crystal  symmetry  system  method  remark  result
rhombohedral BaSrScSbO$_6$  R3, No. 146  in the BaSrScBiO$_6$ lattice  DD-r²SCANH  -  calculated direct band gap 6.043 eV
B2ClBr5  Pm  at 1 GPa  HSE06+D3  -  cell length a 6.291 Å; b 6.708 Å; unit-cell parameter c 6.318 Å; density 3.276 g/cm³; ⟨d$_{NN}$⟩ 1.849 Å; shortest B–X distance (X in the first shell) 1.726 Å
monoclinic WMo$_2$TaO$_8$  P2/m, No. 10  strained +2.25% in shear between [100] and [001]  GGA-PBEsol  -  near-Fermi-level density of states (DOS, window half-width ≈ 0.4 eV) 0.415 states/eV per atom; energy relative to the unstrained structure 5.504 meV per atom; shear stress component 7.126 GPa
TiPt2Al5  I4/mmm  -1.2% uniaxial strain along [100]  EAM (force field)  -  energy relative to the unstrained structure 0.606 meV per atom; axial stress under uniaxial loading (tensile positive) -1.003 GPa
WTiPt2  Cmmm  -  r²SCAN  -  transverse acoustic velocity v$_T$ in polycrystalline form 2.849 km/s; Debye characteristic temperature from elastic data 381.4 K
HfZrGe2O8  P-42m  -  r²SCAN  doubtful  harmonic mean of the directional hole effective masses 1.601 m_e
rhombohedral Al$_7$PAs$_2$Sb$_4$  R3m, No. 160  at p = 6 GPa  r²SCAN+D4  -  m$_e$* 0.34 m_e
rhombohedral Ru$_3$Ir$_2$Ni$_2$  R-3m, No. 166  +1% biaxial strain parallel to (10-10)  GGA-PBEsol  -  volume per atom 13.1 Å³/atom
tetragonal ordered PbS$_{0.25}$Te$_{0.75}$  P4/mmm, No. 123  uniaxial [001] strain of +2%, laterally clamped  HSE  -  ⟨d$_{NN}$⟩ 3.145 Å; shortest Te–X distance (X in the first shell) 3.200 Å; first-shell Te bond distance (max.) 3.468 Å
orthorhombic LiHg$_2$InS$_4$  Pmn2$_1$, No. 31  -  r²SCAN  -  density 5.541 g/cm³; ⟨d$_{NN}$⟩ 2.475 Å; cell length a 8.239 Å; b 7.072 Å; unit-cell parameter c 6.698 Å; ⟨d⟩ from the Li site to its 4 NNs 2.443 Å
trigonal Ge$_3$Cl$_2$Br$_4$  P-3m1, No. 164  +2.4% biaxial strain parallel to (0001)  rev-vdW-DF2  -  volume per atom 28.9 Å³/atom
AgIrS2  P-3m1  -  evGW0@PBEsol  -  calculated band-gap energy 0.87 eV
cubic TiIrCoCu  F-43m, No. 216  in the TiIrCoAl lattice  PBEsol+DMFT  -  largest long-lived d-shell local moment in the paramagnetic state 0.540 Bohr magnetons; instantaneous d-shell moment (maximum over sites) 1.566 Bohr magnetons; quasiparticle mass renormalization 1.519
rhombohedral ordered TiCo$_2$Sn$_{0.75}$Si$_{0.25}$  R-3m, No. 166  -  r²SCAN  doubtful: the average over energy may be far from the value at the Fermi level itself, and can even change the other way  spin polarisation near the Fermi level 86.43 %
monoclinic Co$_2$NiAg  P2$_1$/m, No. 11  -  r²SCAN  -  near-Fermi-level density of states (DOS, window half-width ≈ 0.2 eV) 0.892 states/eV per atom; spin polarisation near the Fermi level -67.43 %; largest local magnetic moment (spin contribution) 1.941 Bohr magnetons
hexagonal LuCo$_3$CuC  P6/mmm, No. 191  +0.8% axial strain in the [0001] direction  PET-OMat-S (machine-learned potential)  -  energy relative to the unstrained structure 0.640 meV per atom; axial stress under uniaxial loading (tensile positive) 2.109 GPa